Computed values

r²SCAN run on Cs2RbHf3Ge3SbO16 (space group Cmc21), (111) surface finished: surface energy = 0.86 J/m2
r²SCAN run on Li₆Pr₃Bi₃Te₄O₂₄ (space group I4₁32) finished: shear modulus = 57 GPa, Young's modulus E = 148 GPa
r²SCAN+rVV10 run on orpiment (As2S3) (space group P21/c), (010) surface finished: ionization potential (IP) = 6.02 eV
r²SCAN run on Ca2HgAs2 (space group Cmc21) finished: V/N = 25.4 Å³ per atom
r²SCAN run on K₄NaCo₁₂Te₁₂ (space group Cmmm) finished: largest atomic magnetic moment = 2.05 μ_B, saturation magnetisation μ_0M_s = 0.00 T, absolute DOS spin polarization at E_F = 0.00 %, energetic preference for ferromagnetism over the lowest-lying alternative ordering = -30 meV per magnetic atom
r²SCAN run on SrHfS₂ (space group P6₃/mmc), (101̄0) facet finished: E_vac − E_F = 3.11 eV
r²SCAN with the gap of HSE06, with independent particles run on ZnMnS₂ (space group I4̄2d) finished: thin-film extinction coefficient (k) at λ = 193 nm = 1.21, film refractive index at 193 nm = 2.25
r²SCAN run on Ga₂Al₄O₉ (space group P3̄c1) finished: ρ = 4.88 g/cm^3, ΔE vs. competing phases = 14 meV atom⁻¹, E_coh per atom = 5.93 eV/atom
G₀W₀@r²SCAN run on zinc thioaluminate (ZnAl₂S₄) (space group Fd3̄m) finished: hole complexity factor (G0W0) = 20.8, hole mass m_h at the G_0W_0 level (min. over directions) = 0.75 mₑ, G0W0 hole effective mass along the heaviest direction = 0.75 mₑ, assured hole complexity factor (G0W0) = 12.7, assured G0W0 hole DOS effective mass = 4.44 mₑ
r²SCAN run on ScMgBe2B8 (space group Amm2) finished: ρ = 2.85 g/cm^3, ΔE vs. competing phases = 39 meV atom⁻¹, E_coh per atom = 5.54 eV/atom, density of states at the Fermi energy = 0.15 per eV per atom
r²SCAN run on Be₂Si₅N₈ (space group Pmn2₁), (010) facet finished: surface energy = 1.32 J/m2
vdW-DF3-opt2 run on Na4Bi3 (space group Immm) finished: computed E_g = 0.00 eV
r²SCAN run on ZnAl (space group P6₃/mmc) finished: shear modulus = 36 GPa, Young's modulus E = 95 GPa
a calculation of effective masses (r²SCAN on HSE06's structure, without spin-orbit coupling) run on LiZnGaO3 (space group Cmc21) finished: energy separation between the CBM and the opposite-spin conduction band edge = 0.00 eV, energy of the next band above the CBM at the same k-point, relative to the CBM = 2.52 eV, minimum energy spacing between the highest and second-highest valence bands near the band edge = 0.29 eV, m_h* along the lightest direction = 0.55 mₑ, absolute VBM offset between spin channels = 0.00 eV, VB1–VB2 splitting at the VBM = 0.37 eV
GGA-PBEsol run on Y5Zr6NbN12 (space group P4/mmm), (001) surface finished: surface energy = 1.08 J/m2
r²SCAN+U run on KMn₂FeO₆ (space group C2/m) finished: V/N = 14.0 Å³ per atom
Boltzmann equation in r²SCAN+rVV10 run on NbReS4 (space group Pmma), temperature: 300 (remark: relaxed again to a volume 8% larger than its try's) finished: r2SCAN BTE lattice thermal conductivity at 300 K, averaged over x, y and z = 55.29 W m⁻¹ K⁻¹, minimum over directions of the lattice thermal conductivity (LTC) at 300 K using r²SCAN with a dispersion correction = 3.13 W m⁻¹ K⁻¹, lattice thermal conductivity anisotropy ratio κ_max/κ_min at 300 K (BTE, r2SCAN) = 29.62, mean relative phonon linewidth at 300 K (dispersion-corrected r2SCAN) = 0.2 %, proportion of κ_L due to wave-like phonon tunnelling at 300 K (Boltzmann equation, r2SCAN) = 0.07 %
r²SCAN run on Pt₂AgCd (space group I4/mmm) finished: magnetization M = 0.00 μ_B/atom
r²SCAN run on Ba₃MoN₄ (space group P4̄2₁c) finished: magnetization M = 0.00 μ_B/atom
r²SCAN+U run on SrLa2MoO6 (space group P21/c) finished: largest atomic magnetic moment = 1.11 μ_B, saturation magnetisation μ_0M_s = 0.00 T, energetic preference for ferromagnetism over the lowest-lying alternative ordering = -2 meV per magnetic atom
r²SCAN+DMFT at 600 K with no U on the anions, paramagnetic, from the conductivity under 0.5 eV run on vanadium dioxide (VO₂) (space group I4/m), double counting: following, bands: r2scan, kelvin: 600, wavelength: 633 (remark: as a metal, which may be false) finished: DMFT plasma frequency from the optical conductivity below 0.5 eV = 1.32 eV
r²SCAN run on In₂Ta₄O₁₁ (space group R3̄c), (101̄4) facet finished: ionization potential (IP) = 5.10 eV
HSE run on Ga₄SnO₈ (space group C2/m), temperature: 300 finished: maximum directional lattice thermal conductivity κ_lat at T = 300 K (BTE with HSE06 force constants) = 19.39 W m⁻¹ K⁻¹, orientation-averaged phonon thermal conductivity at 300 K excluding phonon-isotope scattering (BTE with the HSE06 hybrid functional) = 13.27 W m⁻¹ K⁻¹, four-phonon scattering fraction for heat-carrying phonons at 300 K (BTE, HSE06) = 5.6 %, MFP below which phonons contribute 50% of κ_lat at 300 K (HSE06, BTE) = 51.4 nm, lattice thermal conductivity κ_a at 300 K (Boltzmann transport, HSE06 hybrid functional) = 8.41 W m⁻¹ K⁻¹, HSE06-BTE κ_l ∥ b at 300 K = 19.39 W m⁻¹ K⁻¹
r²SCAN run on Ti3Ag5Au2C2 (space group P-3m1) finished: intrinsic resistivity at 300 K = 10.7 μΩ·cm
r²SCAN run on PtSnO4 (space group Cmmm), (130) surface (remark: may be polar) finished: surface energy = 1.53 J/m2
r²SCAN+U run on Zn₂Ni₃O₈ (space group P4₃32) finished: magnetization M = 0.00 μ_B/atom
r²SCAN run on NaBiTe2 (space group Fd-3m) finished: ρ = 6.16 g/cm^3, ΔE vs. competing phases = -54 meV atom⁻¹, E_coh per atom = 2.62 eV/atom
the bands' velocities (r²SCAN, with PBEsol's spin-orbit correction) run on Sc2HfB6 (space group R-3m), spin-orbit: if heavy finished: r2SCAN plasma energy including any spin-orbit correction = 5.68 eV
HSE run on NiIr2 (space group Pnma) finished: ρ = 18.48 g/cm^3, ΔE vs. competing phases = 113 meV atom⁻¹
r²SCAN run on TiMoSi4 (space group P4/mmm) (remark: the magnetic order is undecided) finished: magnetization M = 0.00 μ_B/atom
r²SCAN run on Ca₃Mg₆Ge₂Si₃ (space group P6₃/m), (101̄3) facet (remark: may be polar) finished: surface energy = 0.96 J/m2
HSE run on Mg₂As₂Te₂Se₃ (space group P3̄m1) finished: computed smallest valence-to-conduction band separation at the same k-point = 1.40 eV